CH2OH adsorbed on Rh(211) precovered with 1.7 (MeCp) per nm² (1.78 nm² cell) was studied in rev-vdW-DF2 (remark: the layer has a lower arrangement that the search missed), where its shortest bond from adsorbate C to surface Rh equals 2.04 Å, its shortest bond from adsorbate O to surface Rh equals 2.29 Å, its C-H bond length within the adsorbate equals 1.10 Å, its C-O bond length within the adsorbate equals 1.44 Å and its O-H bond length within the adsorbate equals 1.00 Å.